When orthorhombic K2BaCuN6O12 (Fmmm) is calculated with PBEsol+DMFT, the largest long-lived d-shell local moment in the paramagnetic state is 0.344 μ_B and the max. d-shell μ_inst is 0.635 μ_B.
We ran PBEsol+DMFT on the tetragonal Fe-Co-Pt compound Fe4CoPt3 (100) surface (I4/mmm) (film thickness 3.8 Å) and found that its largest long-lived d-shell local moment in the paramagnetic state is 2.933 μ_B and its max. d-shell μ_inst is 3.041 μ_B.
We ran PBEsol+DMFT on neutral interstitial scandium in tetragonal ScMnAsO (P4/nmm) (simulation box of 32 atoms) and found that its largest long-lived d-shell local moment in the paramagnetic state is 3.103 μ_B and its max. d-shell μ_inst is 3.361 μ_B.
We ran PBEsol+DMFT on an oxygen substitutional on nitrogen (next to 3 V and 3 W) in hexagonal CrV2WN4 (chromium vanadium tungsten nitride) (P-6m2) (sublattice concentration 1/16) and found that its largest long-lived d-shell local moment in the paramagnetic state is 0.570 μ_B and its max. d-shell μ_inst is 2.002 μ_B.
We ran PBEsol+DMFT on Zr3Ir2RhIn3 (P-62m) and found that its largest long-lived d-shell local moment in the paramagnetic state is 0.114 μ_B, its max. d-shell μ_inst is 1.163 μ_B and its quasiparticle mass enhancement 1/Z is 1.052.
When RuSe2 (C2/m) is calculated with PBEsol+DMFT, the largest long-lived d-shell local moment in the paramagnetic state is 0.017 μ_B and the max. d-shell μ_inst is 1.486 μ_B.
When a neutral Cu vacancy in TiCo4Cu (F-43m) (24-atom cell) is calculated with PBEsol+DMFT, the largest long-lived d-shell local moment in the paramagnetic state is 0.539 μ_B and the max. d-shell μ_inst is 1.621 μ_B.
When a selenium substitutional on nickel (site 2 of 2) in tetragonal La438 (I4/mmm) (sublattice concentration 1/6) is calculated with PBEsol+DMFT, the largest long-lived d-shell local moment in the paramagnetic state is 0.652 μ_B and the max. d-shell μ_inst is 1.056 μ_B.
When a boron substitutional on phosphorus (next to 2 Co, 1 Fe and 1 P) in monoclinic FeCoP4 (iron cobalt phosphide) (P2/m) (sublattice concentration 1/16) is calculated with PBEsol+DMFT, the largest long-lived d-shell local moment in the paramagnetic state is 0.190 μ_B and the max. d-shell μ_inst is 1.594 μ_B.
When Zr substituting for Fe in Fe3Ge (Pm-3m) (8.33% Zr) is calculated with PBEsol+DMFT, the largest long-lived d-shell local moment in the paramagnetic state is 2.006 μ_B and the max. d-shell μ_inst is 2.416 μ_B.
We ran PBEsol+DMFT on a bismuth substitutional on sulfur (site 3 of 4) in monoclinic ZrVS4 (zirconium vanadium sulfide) (Pc) (sublattice concentration 1/16) and found that its largest long-lived d-shell local moment in the paramagnetic state is 2.036 μ_B and its max. d-shell μ_inst is 2.442 μ_B.
We ran PBEsol+DMFT on MgZr3Co2 (P4/mmm) and found that its largest long-lived d-shell local moment in the paramagnetic state is 0.462 μ_B, its max. d-shell μ_inst is 1.490 μ_B and its quasiparticle mass enhancement 1/Z is 1.428.
When a lithium substitutional on palladium in tetragonal Y-Rh-Pd compound Y2RhPd (P4/mmm) (sublattice concentration 1/8) is calculated with PBEsol+DMFT, the largest long-lived d-shell local moment in the paramagnetic state is 0.073 μ_B and the max. d-shell μ_inst is 1.187 μ_B.
We ran PBEsol+DMFT on cubic Sc-Ni compound ScNi (Pm-3m) and found that its largest long-lived d-shell local moment in the paramagnetic state is 0.060 μ_B, its max. d-shell μ_inst is 1.004 μ_B and its quasiparticle mass enhancement 1/Z is 1.159.
We ran PBEsol+DMFT on the (10-10) surface of YNb2B6 (P6/mmm) (4.7 Å film) and found that its largest long-lived d-shell local moment in the paramagnetic state is 0.116 μ_B, its max. d-shell μ_inst is 1.702 μ_B and its quasiparticle mass enhancement 1/Z is 1.076.
We ran PBEsol+DMFT on the (010) surface plane of monoclinic TlCuTiTe3 (thallium copper titanium telluride) (P2_1/m) (film thickness 3.9 Å) and found that its largest long-lived d-shell local moment in the paramagnetic state is 0.062 μ_B and its max. d-shell μ_inst is 1.555 μ_B.
When a neutral tellurium vacancy defect in tetragonal Ti2Te (titanium telluride) (I4/mmm) (simulation box of 27 atoms) is calculated with PBEsol+DMFT, the largest long-lived d-shell local moment in the paramagnetic state is 0.321 μ_B and the max. d-shell μ_inst is 1.712 μ_B.
We ran PBEsol+DMFT on the (100) surface plane of orthorhombic RuWO5 (ruthenium tungsten oxide) (Pmma) (film thickness 7.7 Å) and found that its largest long-lived d-shell local moment in the paramagnetic state is 0.301 μ_B, its max. d-shell μ_inst is 1.589 μ_B and its quasiparticle mass enhancement 1/Z is 1.238.
When monoclinic W-Pd-Au compound WPd2Au2 (Cm) is calculated with PBEsol+DMFT, the largest long-lived d-shell local moment in the paramagnetic state is 0.005 μ_B, the max. d-shell μ_inst is 0.763 μ_B and the quasiparticle mass enhancement 1/Z is 1.011.
When Ag2Cu2O3 (Fddd) is calculated with PBEsol+DMFT, the largest long-lived d-shell local moment in the paramagnetic state is 0.819 μ_B and the max. d-shell μ_inst is 0.935 μ_B.
When rhombohedral Pd-Ni-Au compound Pd2NiAu (R-3m) is calculated with PBEsol+DMFT, the largest long-lived d-shell local moment in the paramagnetic state is 0.876 μ_B and the max. d-shell μ_inst is 1.056 μ_B.
We ran PBEsol+DMFT on a tin substitutional on titanium in tetragonal CuTi2Te4 (copper titanium telluride) (I4_1/amd) (sublattice concentration 1/8) and found that its largest long-lived d-shell local moment in the paramagnetic state is 0.372 μ_B and its max. d-shell μ_inst is 1.600 μ_B.
When the monoclinic chromium diphosphide (100) surface (C2/m) (film thickness 10.6 Å) is calculated with PBEsol+DMFT, the largest long-lived d-shell local moment in the paramagnetic state is 0.361 μ_B, the max. d-shell μ_inst is 1.954 μ_B and the quasiparticle mass enhancement 1/Z is 1.260.
We ran PBEsol+DMFT on monoclinic Fe5Co3B4 (iron cobalt boride) (Cm) and found that its largest long-lived d-shell local moment in the paramagnetic state is 1.485 μ_B and its max. d-shell μ_inst is 2.178 μ_B.
We ran PBEsol+DMFT on orthorhombic Ca4CuSe5 (calcium copper selenide) (Immm) and found that its largest long-lived d-shell local moment in the paramagnetic state is 0.054 μ_B, its max. d-shell μ_inst is 0.412 μ_B and its quasiparticle mass enhancement 1/Z is 1.017.
When triclinic Co2S25 (cobalt sulfide) (P1) (intermediate defect pair) is calculated with PBEsol+DMFT, the largest long-lived d-shell local moment in the paramagnetic state is 0.264 μ_B and the max. d-shell μ_inst is 1.353 μ_B.
We ran PBEsol+DMFT on a tantalum substitutional on cobalt in CsCl-type cobalt monosilicide (Pm-3m) (sublattice concentration 1/16) and found that its largest long-lived d-shell local moment in the paramagnetic state is 0.363 μ_B and its max. d-shell μ_inst is 1.336 μ_B.
When orthorhombic Y2CoNi3As4 (yttrium cobalt nickel arsenide) (C222) is calculated with PBEsol+DMFT, the largest long-lived d-shell local moment in the paramagnetic state is 0.645 μ_B and the max. d-shell μ_inst is 1.486 μ_B.
We ran PBEsol+DMFT on the tetragonal Mn2GeSe4 (101) surface (I-42m) (film thickness 5.1 Å) (remark: not the ground state) and found that its largest long-lived d-shell local moment in the paramagnetic state is 4.789 μ_B and its max. d-shell μ_inst is 4.812 μ_B.
When a tellurium substitutional on iodine in rhombohedral Mo3S3I (R-3) (sublattice concentration 1/4) is calculated with PBEsol+DMFT, the largest long-lived d-shell local moment in the paramagnetic state is 0.159 μ_B and the max. d-shell μ_inst is 1.746 μ_B.
When trigonal Rh-Co compound Rh2Co (P-3m1) is calculated with PBEsol+DMFT, the largest long-lived d-shell local moment in the paramagnetic state is 1.010 μ_B, the max. d-shell μ_inst is 1.732 μ_B and the quasiparticle mass enhancement 1/Z is 2.003.
When tetragonal Cs2InCrI2Cl4 (I4/mmm) is calculated with PBEsol+DMFT, the largest long-lived d-shell local moment in the paramagnetic state is 3.260 μ_B and the max. d-shell μ_inst is 3.428 μ_B.